DFT results

Within DFT-HSE06, MoSnS₂Te₂ [C2] (remark: doubtful) is found to have an electron effective mass of 0.48 m_0. RbCaIrH₆ (rubidium calcium iridium hydride) [F4̄3m] was studied in WC, where its electron effective mass equals 0.68 m_0. Within WC, KNaCdSe₂ (potassium sodium cadmium selenide) [I4̄m2] is found to have an electron effective mass of 0.16 m_0. Al₂SiSe [I4̄2d] was studied in MS2, where its electron effective mass equals 0.37 m_0. BaSrBi₂O₂Te₃ [Cm] was studied in HSE12s (remark: doubtful), where its electron effective mass equals 0.37 m_0. RbScGeBr₂Cl₄ [C2] was studied in DFT-PBEsol (remark: doubtful), where its electron effective mass equals 8.76 m_0. AlIn3S2Se4 [Cm] was studied in DFT-r2SCAN, where its electron effective mass equals 0.27 m_0. Within DFT-PBEsol, NaLiCd₂I₆ (sodium lithium cadmium iodide) [Cm] is found to have an electron effective mass of 0.29 m_0. Within r2SCAN+SOC, Rb₂LiBi intermetallic [Cmcm] is found to have an electron effective mass of 0.12 m_0. SrSc₂TiO₆ (strontium scandium titanium oxide) [P3̄m1] was studied in DFT-r2SCAN, where its electron effective mass equals 2.20 m_0. NaTaO₂ (sodium tantalum oxide) [P6₃/mmc] was studied in mTASK, where its electron effective mass equals 1.45 m_0. TlS₃Cl [R3m] was studied in DFT-r2SCAN (remark: doubtful), where its electron effective mass equals 4.01 m_0. Within HISS, ScBiAs₂O₈ [Pnc2] (remark: doubtful) is found to have an electron effective mass of 2.20 m_0. Within DFT-PBEsol, CsLiCdTe₂ (cesium lithium cadmium telluride) [I4̄m2] is found to have an electron effective mass of 0.16 m_0. Within DFT (LDA), Al5As2Sb3 [Imm2] is found to have an electron effective mass of 0.34 m_0. GaAlS₂Se [Cm] was studied in SG4, where its electron effective mass equals 0.22 m_0.